DFT results

orthorhombic InMnBa2Te5 (#36) by r2SCAN+rVV10 → manganese electric field gradient (Vzz) 2.03 ×10²¹ V/m², Mn quadrupolar asymmetry parameter ηQ 0.71, Mn NQCC (absolute value) 16.2 MHz, highest NQR transition frequency for Mn 4.51 MHz, indium electric field gradient (Vzz) 8.71 ×10²¹ V/m², In quadrupolar asymmetry parameter ηQ 0.37
monoclinic RuAlLi4O6 (#5) by r²SCAN → aluminum electric field gradient (Vzz) 0.053 ×10²¹ V/m², Al quadrupolar asymmetry parameter ηQ 0.66, Al NQCC (absolute value) 0.186 MHz, highest NQR transition frequency for Al 0.052 MHz, ruthenium electric field gradient (Vzz) 1.92 ×10²¹ V/m², Ru quadrupolar asymmetry parameter ηQ 0.36
monoclinic PaSrRa2O6 (#12) by r²SCAN → radium electric field gradient (Vzz) 13.1 ×10²¹ V/m², Ra quadrupolar asymmetry parameter ηQ 0.92, strontium electric field gradient (Vzz) -2.20 ×10²¹ V/m², Sr quadrupolar asymmetry parameter ηQ 0.15, Sr NQCC (absolute value) 16.2 MHz, highest NQR transition frequency for Sr 2.70 MHz
orthorhombic AlZnAg2 (#44) by r²SCAN → zinc electric field gradient (Vzz) -0.15 ×10²¹ V/m², Zn quadrupolar asymmetry parameter ηQ 0.44, Zn NQCC (absolute value) 0.429 MHz, highest NQR transition frequency for Zn 0.124 MHz, aluminum electric field gradient (Vzz) -0.45 ×10²¹ V/m², Al quadrupolar asymmetry parameter ηQ 0.09
K6HBr3Cl2 (C2/m) by r2SCAN+rVV10 → hydrogen electric field gradient (Vzz) -0.007 ×10²¹ V/m², H quadrupolar asymmetry parameter ηQ 0.41, H NQCC (absolute value) 0.0005 MHz, highest NQR transition frequency for H 0.0004 MHz, chlorine electric field gradient (Vzz) -0.88 ×10²¹ V/m², Cl quadrupolar asymmetry parameter ηQ 0.01
orthorhombic GaCoY (#62) by r²SCAN → yttrium electric field gradient (Vzz) 4.98 ×10²¹ V/m², Y quadrupolar asymmetry parameter ηQ 0.72, cobalt electric field gradient (Vzz) 2.58 ×10²¹ V/m², Co quadrupolar asymmetry parameter ηQ 0.60, Co NQCC (absolute value) 26.2 MHz, highest NQR transition frequency for Co 5.40 MHz
TiNi4Cu (F-43m) by r²SCAN → titanium electric field gradient (Vzz) 0.00 ×10²¹ V/m², nickel electric field gradient (Vzz) -2.03 ×10²¹ V/m², Ni quadrupolar asymmetry parameter ηQ 0.00, Ni NQCC (absolute value) 7.95 MHz, highest NQR transition frequency for Ni 3.97 MHz, copper electric field gradient (Vzz) 0.00 ×10²¹ V/m²
Sr3Fe2O6 (R-3c) by r2SCAN+U → strontium electric field gradient (Vzz) 5.37 ×10²¹ V/m², Sr quadrupolar asymmetry parameter ηQ 0.69, Sr NQCC (absolute value) 39.6 MHz, highest NQR transition frequency for Sr 6.33 MHz, oxygen electric field gradient (Vzz) 2.70 ×10²¹ V/m², O quadrupolar asymmetry parameter ηQ 0.83
monoclinic Cr4Ti2C3As3 (#15) by r²SCAN → titanium electric field gradient (Vzz) -1.21 ×10²¹ V/m², Ti quadrupolar asymmetry parameter ηQ 0.65, Ti NQCC (absolute value) 7.22 MHz, highest NQR transition frequency for Ti 1.48 MHz
monoclinic TaMgLaSrO6 (#7) by r²SCAN → tantalum electric field gradient (Vzz) -2.76 ×10²¹ V/m², Ta quadrupolar asymmetry parameter ηQ 0.90, Ta NQCC (absolute value) 211 MHz, highest NQR transition frequency for Ta 41.3 MHz
monoclinic barium diselenite (BaSe2O5) (#15) by r2SCAN+rVV10 → barium electric field gradient (Vzz) 7.56 ×10²¹ V/m², Ba quadrupolar asymmetry parameter ηQ 0.76, Ba NQCC (absolute value) 43.2 MHz, highest NQR transition frequency for Ba 23.5 MHz, selenium electric field gradient (Vzz) -38.6 ×10²¹ V/m², Se quadrupolar asymmetry parameter ηQ 0.61
rhombohedral Ga4RhRu2La (#166) by r²SCAN → lanthanum electric field gradient (Vzz) 0.04 ×10²¹ V/m², ruthenium electric field gradient (Vzz) 1.11 ×10²¹ V/m², Ru quadrupolar asymmetry parameter ηQ 0.00, Ru NQCC (absolute value) 12.3 MHz, highest NQR transition frequency for Ru 3.69 MHz, rhodium electric field gradient (Vzz) -2.84 ×10²¹ V/m²
monoclinic C6H16In2N2Se5 (#15) by r2SCAN+rVV10 → nitrogen electric field gradient (Vzz) 1.31 ×10²¹ V/m², N quadrupolar asymmetry parameter ηQ 0.26, N NQCC (absolute value) 0.647 MHz, highest NQR transition frequency for N 0.528 MHz, indium electric field gradient (Vzz) -4.17 ×10²¹ V/m², In quadrupolar asymmetry parameter ηQ 0.46
sodium rhodizonate (NaC3O3) by r²SCAN → sodium electric field gradient (Vzz) -0.43 ×10²¹ V/m², Na quadrupolar asymmetry parameter ηQ 0.39, Na NQCC (absolute value) 1.08 MHz, highest NQR transition frequency for Na 0.552 MHz
monoclinic NaLi2FeCO7P (#4) by r2SCAN+U → sodium electric field gradient (Vzz) 1.12 ×10²¹ V/m², Na quadrupolar asymmetry parameter ηQ 0.99, Na NQCC (absolute value) 2.82 MHz, highest NQR transition frequency for Na 1.63 MHz, iron electric field gradient (Vzz) 15.5 ×10²¹ V/m², Fe quadrupolar asymmetry parameter ηQ 0.57
monoclinic HoKP4O12 (#15) by r²SCAN → potassium electric field gradient (Vzz) -1.50 ×10²¹ V/m², K quadrupolar asymmetry parameter ηQ 0.34, K NQCC (absolute value) 2.18 MHz, highest NQR transition frequency for K 1.11 MHz